| crystal | space group | theory | result |
|---|---|---|---|
| TiSnS2 | P63/mmc | r2SCAN | interband ε_2 at 0.5 eV 12; interband ε_2 at 0.75 eV 16; interband ε_2 at 1 eV 17; interband ε_2 at 1.25 eV 10; interband ε_2 at 1.5 eV 14; interband ε_2 at 2 eV 14 |
| CoCu2Al8 | C2/m | r2SCAN | interband ε_2 at 0.5 eV 78; interband ε_2 at 0.75 eV 73; interband ε_2 at 1 eV 63; interband ε_2 at 1.25 eV 52; interband ε_2 at 1.5 eV 42; interband ε_2 at 2 eV 30 |
| Pt6Cu5Si | Cmmm | r2SCAN | interband ε_2 at 0.5 eV 48; interband ε_2 at 0.75 eV 35; interband ε_2 at 1 eV 26; interband ε_2 at 1.25 eV 22; interband ε_2 at 1.5 eV 21; interband ε_2 at 2 eV 19 |
| LaAu2Sn2 | P4/nmm | r2SCAN | interband ε_2 at 0.5 eV 44; interband ε_2 at 0.75 eV 30; interband ε_2 at 1 eV 24; interband ε_2 at 1.25 eV 23; interband ε_2 at 1.5 eV 25; interband ε_2 at 2 eV 21 |
| LaY2Mg3Ir2Pt | Amm2 | r2SCAN | interband ε_2 at 3 eV 13; interband ε_2 at 5 eV 6.4 |
| Pd5AlTe | P4/mmm | r2SCAN | interband ε_2 at 0.5 eV 61; interband ε_2 at 0.75 eV 41; interband ε_2 at 1 eV 44; interband ε_2 at 1.25 eV 42; interband ε_2 at 1.5 eV 48; interband ε_2 at 2 eV 23 |
| Sm-type holmium | - | r2SCAN | interband ε_2 at 0.5 eV 49; interband ε_2 at 0.75 eV 33; interband ε_2 at 1 eV 28; interband ε_2 at 1.25 eV 25; interband ε_2 at 1.5 eV 25; interband ε_2 at 2 eV 19 |
| eta-Fe5Si3 | - | r2SCAN | interband ε_2 at 3 eV 13; interband ε_2 at 5 eV 8.1 |
| Ba2Au3GaSn4 | P-4m2 | r2SCAN | interband ε_2 at 3 eV 12; interband ε_2 at 5 eV 6.0 |
| ErNi2B2C | I4/mmm | r2SCAN | interband ε_2 at 3 eV 13; interband ε_2 at 5 eV 5.5 |
| ZnGaBi | F-43m | r2SCAN | interband ε_2 at 3 eV 5.9; interband ε_2 at 5 eV 4.4 |
| SrCuIn5 | P4/mmm | r2SCAN | interband ε_2 at 3 eV 8.3; interband ε_2 at 5 eV 3.8 |
| Er2Pt | Pnma | r2SCAN | interband ε_2 at 0.5 eV 73; interband ε_2 at 0.75 eV 39; interband ε_2 at 1 eV 21; interband ε_2 at 1.25 eV 15; interband ε_2 at 1.5 eV 13; interband ε_2 at 2 eV 18 |
| HfTaC | P3m1 | r2SCAN | interband ε_2 at 0.5 eV 8.2; interband ε_2 at 0.75 eV 16; interband ε_2 at 1 eV 18; interband ε_2 at 1.25 eV 19; interband ε_2 at 1.5 eV 15; interband ε_2 at 2 eV 16 |
| CaNiSi | P213 | r2SCAN | interband ε_2 at 0.5 eV 29; interband ε_2 at 0.75 eV 43; interband ε_2 at 1 eV 42; interband ε_2 at 1.25 eV 22; interband ε_2 at 1.5 eV 27; interband ε_2 at 2 eV 20 |
| LaGa2Al6 | P4/mmm | r2SCAN | interband ε_2 at 0.5 eV 79; interband ε_2 at 0.75 eV 75; interband ε_2 at 1 eV 62; interband ε_2 at 1.25 eV 54; interband ε_2 at 1.5 eV 56; interband ε_2 at 2 eV 39 |
| La3Ni2PtZn3 | P-62m | r2SCAN | interband ε_2 at 3 eV 11; interband ε_2 at 5 eV 7.7 |
| Hf2RuZn | P4/mmm | r2SCAN | interband ε_2 at 0.5 eV 8.3; interband ε_2 at 0.75 eV 27; interband ε_2 at 1 eV 34; interband ε_2 at 1.25 eV 41; interband ε_2 at 1.5 eV 32; interband ε_2 at 2 eV 24 |
| Zr3Co2Ru | Cmmm | r2SCAN | interband ε_2 at 0.5 eV 37; interband ε_2 at 0.75 eV 21; interband ε_2 at 1 eV 18; interband ε_2 at 1.25 eV 17; interband ε_2 at 1.5 eV 18; interband ε_2 at 2 eV 19 |
| Hf2BiSb | P4mm | r2SCAN | interband ε_2 at 0.5 eV 21; interband ε_2 at 0.75 eV 7.0; interband ε_2 at 1 eV 18; interband ε_2 at 1.25 eV 18; interband ε_2 at 1.5 eV 14; interband ε_2 at 2 eV 17 |
| Ba2Pt4CuGa3 | P-4m2 | r2SCAN | interband ε_2 at 3 eV 9.6; interband ε_2 at 5 eV 5.4 |
| V4BC2 | Cmcm | r2SCAN | interband ε_2 at 0.5 eV 76; interband ε_2 at 0.75 eV 63; interband ε_2 at 1 eV 43; interband ε_2 at 1.25 eV 39; interband ε_2 at 1.5 eV 32; interband ε_2 at 2 eV 21 |
| Zr5NiAs3 | P63/mcm | r2SCAN | interband ε_2 at 0.5 eV 57; interband ε_2 at 0.75 eV 50; interband ε_2 at 1 eV 35; interband ε_2 at 1.25 eV 29; interband ε_2 at 1.5 eV 21; interband ε_2 at 2 eV 20 |
| LaNiZn3 | Cmcm | r2SCAN | interband ε_2 at 3 eV 10; interband ε_2 at 5 eV 5.0 |
| MnCuAu | I4mm | r2SCAN | interband ε_2 at 3 eV 9.7; interband ε_2 at 5 eV 6.3 |
| Pd2PtAu9 | P4/mmm | r2SCAN | interband ε_2 at 3 eV 12; interband ε_2 at 5 eV 5.2 |
| Mg2Al | C2/m | r2SCAN | interband ε_2 at 3 eV 3.8; interband ε_2 at 5 eV 0.85 |
| Nb3S4 | P63/m | r2SCAN | interband ε_2 at 3 eV 9.1; interband ε_2 at 5 eV 9.5 |
| Pa2Ir6B | Fm-3m | r2SCAN | interband ε_2 at 0.5 eV 20; interband ε_2 at 0.75 eV 43; interband ε_2 at 1 eV 46; interband ε_2 at 1.25 eV 34; interband ε_2 at 1.5 eV 23; interband ε_2 at 2 eV 24 |
| CaRh6Ge4 | P-6m2 | r2SCAN | interband ε_2 at 3 eV 14; interband ε_2 at 5 eV 8.2 |
| Y6AlTe5 | C2/m | r²SCAN+rVV10 | interband ε_2 at 0.5 eV 18; interband ε_2 at 0.75 eV 9.3; interband ε_2 at 1 eV 6.3; interband ε_2 at 1.25 eV 8.8; interband ε_2 at 1.5 eV 7.9; interband ε_2 at 2 eV 7.6 |
| TbPtGe2 | Immm | r2SCAN | interband ε_2 at 3 eV 15; interband ε_2 at 5 eV 10 |